First-principles data

crystal & case & method & remark & solution energy (taking up α-cristobalite and giving off monoclinic ZrO2) [eV per Si] & magnitude of the change on doping in the vacuum-level step [eV] \\
\hline
isolated slab with 6 metal-atom layers built from bulk ferroelectric Pca21 ZrO2 in the (100) orientation & polar axis c, 1×2 cell, bare, doped with 1 Si for Zr per 51 Å² cell, dopants in the middle layers & PBEsol on r2SCAN+rVV10 geometries & not checked against measurements; includes the doped film's leaving its phase & 0.211 & 0.03 \\